Computed values

[r²SCAN] amorphous In-Ga-O with In:Ga = 2:1, O atom (bonded to 3 Ga; 2.66 Å from the defect) at an O vacancy holding two H (charge +2; as one H on metal and a hydroxyl; the missing O was bonded to 2 In and 2 Ga; nearest metals Ga at 1.8 Å, Ga at 1.9 Å, In at 2.7 Å, In at 3.2 Å and Ga at 3.5 Å) (remark: not checked against measurements; a learned potential made the glass; includes a lasting rearrangement of the glass; without the cell's charged background, about 0.2 eV higher per unit of positive charge; with the core hole its sign may differ): initial-state O 1s core-level binding energy shift relative to the O average in the defect-free film = 0.58 eV, initial-state ΔBE(O 1s) vs. the same atom without the defect = 0.16 eV
[HSE06 ΔSCF on r2SCAN+rVV10 geometries] fluorinated monoclinic HfO2(001), with 7.6 bridging F per nm², Cl atom (bonded to Hf of the surface) of reacted SiCl4 (split into Cl3Si (on Hf and O) and Cl (on Hf)), coverage 0.95 per nm² (remark: not checked against measurements; one of several forms of this termination; the surface is metastable, as it has a lower form; other products may be lower): Cl 2p3/2 binding energy shift relative to Cl bonded to Si in gas-phase SiCl4 = -3.04 eV
[RPBE//rev-vdW-DF2] SiH3SiH2SiH2 on EtCp-covered Ni/Si-terminated NiSi(111) (1.9 EtCp per nm²), slab area 1.54 × 10⁻¹⁴ cm² per cell (remark: the same calculation in rev-vdW-DF2 missed its lab check on clean surfaces): reaction energy of formation from gaseous SiH4 and gaseous H2 = 0.09 eV
[ωB97M-V//r2SCAN+rVV10] β-ZrF4(100) plus one ZrF4 formula unit, reaction Zr* + NMe3(g) → Zr(NMe3)* at the added Zr atom (originally bonded to 6 F), periodic surface cell, 1.54 nm² in area (remark: not checked against measurements): reaction energy ΔE for taking up the ligand = -1.55 eV
[HSE] interstitial carbon close to the interface of SiO2 with the (11-20) face of 4H-SiC, 0.7 Å into the 4H-SiC from interface 2, bonded to 1 C + 3 Si at charge +2, bonded to 1 C + 3 Si at charge -2, Fermi level at the VBM of 4H-SiC, against graphite (remark: one site in one model; its depth differs with its charge; not checked against measurements): defect formation energy in charge state +1 = 0.45 eV
[LC-ωPBE-D3(BJ)/SMD//B3LYP-D4] aqueous-phase hydrolysis of the Si-O linkage by water in the Si(OH)F2-OSiH3 cluster representing SiO2, associative pathway in pure water, 2 extra explicit H2O (remark: this method missed its lab check): G(product complex) − G(separated reactants) at 25 °C = 19.7 kJ mol⁻¹
[PBEsol ΔSCF on r2SCAN+rVV10 geometries] clean Ir(111) surface, O atom (bonded to C and Ir, and to Ir of the surface; one of 3 alike) of intact adsorbed Ir(acac)3, at a coverage of 0.63/nm² (remark: not checked against measurements): core-level O 1s binding-energy shift (relative to O bonded to C and Ir in gaseous Ir(acac)3, after adding the adsorbate-free surface's work function) = 0.06 eV
[r2SCAN with a full core hole] amorphous In-Ga-O with In:Ga = 1:2, O atom (neighbours Ga at 1.88 Å (which has 4 O), Ga at 2.01 Å (5 O), In at 2.16 Å (5 O), In at 2.45 Å (5 O); 1.63 Å from the defect) at an O vacancy (charge +2; the missing O was bonded to 2 In and 1 Ga; nearest metals In at 2.1 Å, Ga at 2.2 Å, In at 2.5 Å, In at 2.9 Å and In at 3.1 Å), spectral broadening 1 eV, measured ZnO peak used as the energy calibration standard (remark: such values missed their lab check; a learned potential made the glass; includes a lasting rearrangement of the glass): leading-edge position of the O K-edge XAS at σ_abs = 0.25 Mb = 532.49 eV, O K-edge XAS centroid (528–548 eV) = 538.28 eV, O K-edge XAS peak position (only peak) = 535.4 eV
[HSE] normal As–As bond plus 2 extra F atoms near the interface of Al2O3 with As-terminated In0.5Ga0.5As(001), distance from interface 1 1.2 Å, within In0.5Ga0.5As, upper (001) face ending in As and adjoining Al2O3 (remark: one site in one model; the passivant doesn't stay bonded at the defect): integrated spin density in charge state +2 = 0.00 μ_B
[r2SCAN+rVV10] amorphous SiOCN with 11 at.% H (Si40O40N18C10H14 model), reaction Si-O + H2S → Si-SH + H-O of one molecule with one Si-O bond, initial state with the molecule next to one 1.63 Å bond chosen for a low-lying TS, where the attacked Si has 4 O neighbors and the leaving O has 2 Si, at 156° to that bond (remark: the glass is a bond-switching model): r(Si_attacked–O_leaving) = 1.62 angstrom, distance of the molecule's sulfur atom from the attacked silicon atom = 4.46 angstrom, distance between the S of the molecule and the transferred H = 1.34 angstrom, leaving O–transferred H separation = 3.17 angstrom
[r2SCAN+rVV10] TiN(111), with a full layer of NH in the places of the next N, reaction N-H* + TiI4 → N-TiI3* + HI (first ligand exchange), slab model with a 0.93 nm² lateral cell (remark: not checked against measurements): E(separated products) − E(separated reactants) = -0.53 eV, reaction energy at the most stable site found, from separated reactants to separated products = -1.21 eV
[rev-vdW-DF2] SiHCl3 adsorbed on Si-terminated PtSi(011) (axes b < a < c) precovered with 3.8 PF3 per nm², slab area 1.58 × 10⁻¹⁴ cm² per cell (remark: the layer has a lower arrangement that the search missed): maximum Cl–Si bond distance in the adsorbate = 2.06 angstrom, silicon–hydrogen bond length in the adsorbate = 1.47 angstrom
[HSE06 ΔSCF on r2SCAN+rVV10 geometries] F/Si(100)-(2×1) (1 ML, one F per dimer atom), C atom (bonded to H, 2 C and O) of intact adsorbed AlMe2(OiPr), at a coverage of 0.85/nm² (remark: its lab check passed, but had no case like this; at best metastable, as a reacted form is lower; less sure, as electrons probably drifted into a level that the hole pulls down): EB(C 1s) (adsorbate-free surface E_vac = 0, calibrated to one experimental line) = 293.03 eV
[rev-vdW-DF2 on r2SCAN+rVV10 geometries] amorphous CaMgSi2O6, one H2O molecule, at one cell's lowest site, centred 2.16 Å from the nearest atom of the undisturbed glass, closest contact H to O 1.51 Å (remark: not checked against measurements; a learned potential made the glass; bonds of the glass change; for the intact gas, which may also react with the glass): solution energy E_sol (gas-phase reference, negative = bound) = -0.85 eV
[r2SCAN + one-dimensional multiphonon theory with HSE06 coupling] cubic scandium sesquioxide, scandium monovacancy, Sc site type: 6 × O at mean 2.12 Å, spin polarization 1 μB at q = +2 and 0 μB at q = +1 (remark: the same atoms are lower as another defect; the spin is unsure; may be a broken-symmetry spin state; from an extrapolated curve; such values missed their lab check badly, and real capture can be far faster): direct multiphonon hole capture cross-section at 300 K, charge state +1 = 1.4e-20 cm²
[HSE] aluminium nitride, hafnium incorporated on the aluminum sublattice complexed with boron incorporated on the aluminum sublattice, charge 0, spin 1/2, about C1 symmetry, nucleus: Al with 4 N at 1.88 to 1.95 Å, 2.87 Å from the atom with the most spin: Voronoi atomic spin population ρ = 0.096 electrons, spin-up minus spin-down s occupation in the atom's PAW sphere = 0.001 electrons, PAW-sphere p spin population of the atom = 0.010 electrons, Nd↑ − Nd↓ in the atom's PAW sphere = 0.010 electrons
[r²SCAN] molybdenum mononitride (Pnma), He at a vacancy trap on the N sublattice, 4 Mo and 3 N around He, counting the energy to form the vacancy, He dissolved from its own gas, removed N placed in a pure N reservoir (remark: not checked against measurements; the defect's cell may have distorted, which slightly raises its energy): dissolution energy neglecting zero-point vibrations = 5.63 eV, dissolution energy including zero-point vibrational energy = 5.74 eV
[HSE06 on r2SCAN geometries] amorphous In-Zn oxide (In:Zn = 1:2), Zn atom (bonded to 4 O; 2.89 Å from the defect) at an O vacancy (charge 0; the missing O was bonded to 2 In and 1 Zn; nearest metals In at 1.6 Å, Zn at 1.6 Å, In at 2.1 Å, Zn at 2.9 Å and Zn at 3.2 Å) (remark: such values missed their lab check; a learned potential made the glass): ⁶⁷Zn quadrupole coupling constant (C_Q) = -20.3 MHz
[HSE] ordered Hf0.5Zr0.5O2 (Pc), gold incorporated on the hafnium sublattice, total magnetic moment 1 μB for q = -2 and 0 μB for q = -3 (remark: it has rearranged away from the named sites): (−2/−3) triple acceptor level above the valence band = 3.30 eV, (−2/−3) triple acceptor level below the conduction band = 2.32 eV
[r2SCAN ΔSCF on r2SCAN+rVV10 geometries] hydroxylated α-Al2O3(0001) (15.3 bridging OH/nm²), C atom (in C5HF6O2, which has no bond to the surface; bonded to 3 F and C; one of 2 alike) of reacted hexafluoroacetylacetone (enol) (split into C5HF6O2 (with no bond to the surface) and H (on O)), at a coverage of 0.73/nm² (remark: not checked against measurements; other products may be lower): C 1s chemical shift relative to C bonded to 3 F and C in gas-phase Hhfac, mean of 2 such atoms = -2.43 eV, initial-state part of the C 1s shift (relative to C bonded to 3 F and C in gaseous Hhfac, a mean over 2 such atoms) = -1.58 eV, final-state (screening) part of the C 1s shift (relative to C bonded to 3 F and C in gaseous Hhfac, a mean over 2 such atoms) = -0.85 eV
[HSE06 on r2SCAN geometries] amorphous In-Ga-Zn oxide (In:Ga:Zn = 3:2:1), In atom (bonded to 5 O; 3.52 Å from the defect) at an O vacancy holding one H (charge +1; as H on metal; the missing O was bonded to 3 In; nearest metals In at 2.0 Å, In at 2.5 Å, In at 3.2 Å, In at 3.3 Å and Ga at 3.5 Å) (remark: such values missed their lab check, which had only other elements; a learned potential made the glass): ¹¹⁵In NQCC (C_Q) = -135 MHz
[r²SCAN] amorphous In-Ga-Zn oxide (In:Ga:Zn = 2:3:1), O atom (bonded to 1 In and 2 Ga; 2.79 Å from the defect) at an O vacancy holding two H (charge 0; as two H on metals; the missing O was bonded to 1 In, 2 Ga and 1 Zn; nearest metals Ga at 2.0 Å, Ga at 2.2 Å, In at 2.3 Å, Zn at 2.8 Å and Ga at 3.4 Å) (remark: not checked against measurements; a learned potential made the glass; with the core hole its sign may differ): initial-state O 1s core-level binding energy shift relative to the O average in the defect-free film = 0.26 eV, initial-state ΔBE(O 1s) vs. the same atom without the defect = 0.03 eV
[r2SCAN+rVV10] free-standing (100) film of 6 cation layers cut from body-centred tetragonal (P42/mnm) ZnO, indices based on a 5.5 × 5.5 × 3.3 Å unit cell, 2×1 supercell, coverage of 2 HF per 36 Å² on each side (remark: not checked against measurements): mean cation Bader charge QB in cation layer 1 from the surface, averaged over the upper and lower faces = 1.31 e, mean cation Bader charge QB in cation layer 2 from the surface, averaged over the upper and lower faces = 1.27 e, mean cation Bader charge QB in cation layer 3 from the surface, averaged over the upper and lower faces = 1.27 e
[r2SCAN-D4//ωB97X-D3(BJ)] gas-phase dissociative ionization e⁻ + Co(CO)2(NO)(thf) → Co(CO)(NO)(thf)⁺ + CO + 2 e⁻, thf: tetrahydrofuran (remark: not checked against measurements): thermodynamic threshold energy at 0 K = 8.32 eV
[GGA-PBEsol] amorphous SiO2 with 4.1 OH per nm², band of the Mo-Cl stretch of Cl bonded to Mo (one mode per cell) at the reacting site after the step O-H* + O-MoCl4* → (O)2MoCl3* + HCl (earlier: MoCl5 binds at O-H and loses Cl as HCl), 1.5 nm² cell (remark: one small patch, and a learned potential made the glass; another conformer than in r2SCAN+rVV10; the product may have lower forms): average interatomic distance in the bonds that stretch = 2.282 angstrom
[HSE] hexagonal La2O3 (P-3m1), Y on La's site next to Y on La's site, charge +1, spin 1/2, about Cs symmetry, nucleus: La with 7 O at 2.37 to 2.71 Å, 4.34 Å from the atom with the most spin: Voronoi atomic spin population ρ = 0.002 electrons, PAW-sphere p spin population of the atom = 0.002 electrons, Nd↑ − Nd↓ in the atom's PAW sphere = -0.001 electrons
[rev-vdW-DF2] reaction NiCl2(g) → NiCl2(s) (remark: this method missed its lab check, putting depositions too far uphill): reaction energy (electronic) = -2.03 eV, thermodynamic driving force as ΔG of reaction at 200 °C, each gas at 1 bar = -1.04 eV, thermodynamic driving force as ΔG of reaction at 300 °C, each gas at 1 bar = -0.84 eV, thermodynamic driving force as ΔG of reaction at 400 °C, each gas at 1 bar = -0.64 eV
[r²SCAN] amorphous In2O3 (a-In2O3), In atom (with a share of the trapped electrons; neighbours O at 2.22, 2.23, 2.23 and 2.33 Å; nearest metal In at 3.33 Å; 3.0 Å from the defect) at interstitial H (charge -1; as a hydroxyl; nearest metals In at 2.5 Å, In at 2.6 Å, In at 2.8 Å, In at 2.9 Å and In at 3.0 Å) (remark: such values missed their lab check, which had only other elements; a learned potential made the glass; it may ionize in a larger cell; metals trap two of the electrons, and in HSE06 such forms are almost never as stable as charge +1; includes a lasting rearrangement of the glass): ¹¹⁵In NQCC (C_Q) = 155 MHz, η (EFG) = 0.38
[CCSD(T)//ωB97X-D3(BJ)] bimolecular gas-phase exchange Ti(CH3)Cl3 + SiH2I2 → Ti(CH3)Cl2I + SiH2ClI (remark: not checked against measurements): ΔrH(298 K) = -3.7 kJ mol⁻¹
[harmonic transition-state theory on RPBE//rev-vdW-DF2] CH3CH(CH3)OH(ads) → CH3CH(CH3)O(ads) + H(ads) on Ru(0001) with 1.3 nm⁻² of preadsorbed 2,3-dimethylbutadiene, 1.59 nm² cell, dmbd: 2,3-dimethylbutadiene (remark: may be too fast, as any rise to the separated fragments isn't counted; the reactant is unbound in this method, so this means little): log10(k1/s⁻¹), forward step, T = 200 °C = 7.8, log10(k1/s⁻¹), forward step, T = 300 °C = 8.7, log10(k1/s⁻¹), forward step, T = 400 °C = 9.4
[r²SCAN] tetragonal germanium(IV) oxide, antimony incorporated on the germanium sublattice complexed with aluminum incorporated on the germanium sublattice, charge state 0 (remark: such values missed their lab check): Ge 2p binding energy shift relative to defect-free bulk in the initial-state approximation (single atom 4.2 Å from the defect centre) = -0.24 eV, Ge 2p binding energy shift relative to defect-free bulk in the initial-state approximation (single atom 4.4 Å from the defect centre) = 0.18 eV
[r2SCAN+rVV10//rev-vdW-DF2] reaction Sc(Me-amd)3(g) + SiH4(g) → ScSi(s) + 3 C2H4(g) + 6 HCN(g) + 13/2 H2(g), Me-amd: N,N'-dimethylacetamidinate (remark: this method missed its lab check, putting depositions too far uphill): reaction energy (electronic) = 15.82 eV, thermodynamic driving force as ΔG of reaction at 200 °C, each gas at 1 bar = 5.03 eV, thermodynamic driving force as ΔG of reaction at 300 °C, each gas at 1 bar = 3.13 eV, thermodynamic driving force as ΔG of reaction at 400 °C, each gas at 1 bar = 1.23 eV